According to MACE-MPA-0 (machine-learned potential), rock-salt OV (+3% biaxial strain in the (110) plane) has an energy relative to the unstrained cell of 15.94 meV/atom and a mean in-plane stress, positive in tension of 8.413 GPa.

At the GGA-PBEsol level, a sheet of Sn3MgO4 (-0.75% biaxial strain in its plane) shows an energy relative to the unstrained cell of 1.235 meV/atom and a mean in-plane stress, positive in tension of -0.649 N/m.

According to PET-MAD-S 1.6 (machine-learned potential), trigonal Bi2Pt (space group No. 157) (+2.4% biaxial strain in the (0001) plane, other dimensions held) has an energy relative to the unstrained cell of 8.205 meV/atom and a mean in-plane stress, positive in tension of 1.764 GPa.

At the PET-OMAD-S (machine-learned potential) level, ordered Ga0.25Al0.75N (space group No. 215) (-2% biaxial strain in the (001) plane) shows an energy relative to the unstrained cell of 7.455 meV/atom and a mean in-plane stress, positive in tension of -5.741 GPa.

At the CHGNet 0.3.0 (machine-learned potential) level, the hafnium germanide Hf3Ge2 (space group No. 127) (-1% biaxial strain in the (110) plane) shows an energy relative to the unstrained cell of 1.459 meV/atom and a mean in-plane stress, positive in tension of -1.184 GPa.

According to WC, ordered ZnSe0.5Te0.5 (space group No. 156) (+1.5% biaxial strain in the (11-20) plane) (remark: doubtful: it includes the strain energy of another functional's geometry) has an energy relative to the unstrained cell of 12.41 meV/atom.

According to GFN1-xTB (tight binding), Ge3Si2Sn (space group No. 156) (+3% biaxial strain in the (0001) plane) has an energy relative to the unstrained cell of 16.73 meV/atom and a mean in-plane stress, positive in tension of 3.420 GPa.

At the PET-OMAD-S (machine-learned potential) level, hcp Ru (+1.5% biaxial strain in the (10-10) plane) shows an energy relative to the unstrained cell of 11.98 meV/atom and a mean in-plane stress, positive in tension of 9.439 GPa.

At the MACE-MPA-0 (machine-learned potential) level, the lanthanum manganese cobalt silicide La2MnCoSi2 (space group No. 115) (+3.6% uniaxial strain along [110]) shows an energy relative to the unstrained cell of 8.338 meV/atom and a uniaxial stress, positive in tension of 3.576 GPa.

According to PBE+D3, the barium sulfide BaS (space group No. 194) (+2.4% uniaxial strain along [1-100]) has an energy relative to the unstrained cell of 2.899 meV/atom and a uniaxial stress, positive in tension of 1.286 GPa.

At the PET-OMAD-S (machine-learned potential) level, GeHg4Se8Sn (space group No. 5) (+2.4% uniaxial strain along [010]) shows an energy relative to the unstrained cell of 1.454 meV/atom and a uniaxial stress, positive in tension of 0.695 GPa.

According to PET-OMat-S (machine-learned potential), ordered Mg0.5Cd0.5S (space group No. 156) (+1.5% uniaxial strain along [11-20]) has an energy relative to the unstrained cell of 0.881 meV/atom and a uniaxial stress, positive in tension of 0.757 GPa.

According to Stillinger-Weber (force field), zinc-blende SZn (+1.6% uniaxial strain along [001]) has an energy relative to the unstrained cell of 0.817 meV/atom and a uniaxial stress, positive in tension of 0.831 GPa.

At the PET-OMAD-S (machine-learned potential) level, the sodium lithium niobium oxide NaLiNb2O6 (space group No. 146) (+1% biaxial strain in the (10-10) plane, other dimensions held) shows an energy relative to the unstrained cell of 1.637 meV/atom and a mean in-plane stress, positive in tension of 2.253 GPa.

According to optB88-vdW, ordered In0.5Al0.5N (space group No. 166) (+1% biaxial strain in the (0001) plane, other dimensions held) has an energy relative to the unstrained cell of 3.172 meV/atom and a mean in-plane stress, positive in tension of 4.526 GPa.

At the PET-OMAD-S+D3(BJ) (machine-learned potential) level, HfSnS2Se2 (space group Pm) (+2% uniaxial strain along [001]) shows an energy relative to the unstrained cell of 2.460 meV/atom and a uniaxial stress, positive in tension of 1.767 GPa.

At the PET-OMAD-S (machine-learned potential) level, the tantalum oxide Ta2O5 (space group No. 59) (+2.25% uniaxial strain along [010]) (remark: doubtful) shows an energy relative to the unstrained cell of 5.248 meV/atom and a uniaxial stress, positive in tension of 5.436 GPa.

According to PET-OMat-S (machine-learned potential), CdZnSe2 (space group P3m1) (-3% uniaxial strain along [1-100]) has an energy relative to the unstrained cell of 3.724 meV/atom and a uniaxial stress, positive in tension of -1.475 GPa.

At the PET-OMAD-S (machine-learned potential) level, GeSi2N4 (space group Cc) (+1% biaxial strain in the (010) plane, other dimensions held) shows an energy relative to the unstrained cell of 3.451 meV/atom and a mean in-plane stress, positive in tension of 5.374 GPa.

At the SevenNet-0+D3(BJ) (machine-learned potential) level, ordered GaSe0.75S0.25 (space group No. 156) (-1% biaxial strain in the (0001) plane) shows an energy relative to the unstrained cell of 1.471 meV/atom and a mean in-plane stress, positive in tension of -1.017 GPa.

At the PET-MAD-S 1.6 (machine-learned potential) level, the Ti-Ga compound Ti5Ga4 (space group No. 193) (-2.4% biaxial strain in the (0001) plane, other dimensions held) shows an energy relative to the unstrained cell of 17.30 meV/atom and a mean in-plane stress, positive in tension of -7.671 GPa.

At the PBE+D3(BJ) level, the niobium tungsten oxide NbWO4 (space group No. 187) (+1.5% biaxial strain in the (0001) plane, other dimensions held) (remark: doubtful) shows an energy relative to the unstrained cell of 9.960 meV/atom.

At the GFN1-xTB (tight binding) level, ordered Ge0.25Si0.75 (space group No. 10) (+1% uniaxial strain along [100]) shows an energy relative to the unstrained cell of 1.006 meV/atom and a uniaxial stress, positive in tension of 1.423 GPa.

According to GGA-PBE, ClH2LiO (space group No. 63) (+0.75% biaxial strain in the (100) plane) has an energy relative to the unstrained cell of 0.201 meV/atom and a mean in-plane stress, positive in tension of 0.395 GPa.

At the PET-OMAD-S (machine-learned potential) level, the Ni-W-Mo compound NiWMo2 (space group No. 35) (-1.6% uniaxial strain along [100]) shows an energy relative to the unstrained cell of 2.472 meV/atom and a uniaxial stress, positive in tension of -3.478 GPa.

According to DFT-LDA, ordered Mo0.5W0.5O3 (space group No. 123) (+1.5% biaxial strain in the (001) plane) has an energy relative to the unstrained cell of 12.77 meV/atom and a mean in-plane stress, positive in tension of 9.731 GPa.

According to EAM (force field), the Co-Pt-Ni compound Co2PtNi2 (space group No. 166) (+0.8% biaxial strain in the (0001) plane) has an energy relative to the unstrained cell of 1.509 meV/atom and a mean in-plane stress, positive in tension of 2.461 GPa.

At the PET-OMAD-S (machine-learned potential) level, wadsleyite (Mg2SiO4) (space group Imma) (+1% uniaxial strain along [001]) shows an energy relative to the unstrained cell of 0.659 meV/atom and a uniaxial stress, positive in tension of 2.123 GPa.

According to rigid-ion Morse (force field), MgZnO2 (space group R-3m) (+3% uniaxial strain along [11-20]) has an energy relative to the unstrained cell of 6.570 meV/atom and a uniaxial stress, positive in tension of 7.378 GPa.

At the GGA-PBEsol level, the hafnium zirconium titanium oxide HfZrTi2O8 (space group No. 6) (+1.5% shear strain between [001] and [010]) shows an energy relative to the unstrained cell of 0.504 meV/atom and a shear stress of 0.554 GPa.

According to SCAN, rock-salt InN (+0.75% shear strain between [110] and [001]) has an energy relative to the unstrained cell of 0.281 meV/atom and a shear stress of 0.965 GPa.

At the MACE-MPA-0 (machine-learned potential) level, NbRu3O8 (space group R-3) (-2.4% uniaxial strain along [1-100]) shows an energy relative to the unstrained cell of 3.798 meV/atom and a uniaxial stress, positive in tension of -4.971 GPa.